Simulation summary

According to HSE06, La3SbBiAs (C2/c) has a V/N of 33.6 A^3/atom.
According to optPBE-vdW, Mo1 Zn7 (#225) has a V/N of 15.2 A^3/atom.
According to LDA, Ag4 Au1 Sn1 (#5) (-3.6% axial strain in the [001] direction) has a V/N of 16.9 A^3/atom.
At the r2SCAN level, I1 O6 Sc1 Sn1 (#149) shows a V/N of 14.2 A^3/atom.